Calculated properties

formula	case	functional	remark	lower end of the Al–Al bond-length range [Å]	longest Al–Al bond length [Å]	minimum substrate–adsorbate bond length d(Al–F) [Å]	longest Al–F bond length to the adsorbate [Å]	aluminum–chlorine bond distance to the adsorbate [Å]
bare Al(111)	surface Al atom (bonded to 2 Al, and to 3 F and Cl of the adsorbate; 1.9 Å above the adsorbate-free surface's top heavy atom) beside reacted ClF3 (split into Cl (on Al) and 3 × F (on Al)), coverage 0.91 per nm²	r2SCAN+rVV10	other products may be lower	2.80	2.95	1.65	1.89	2.34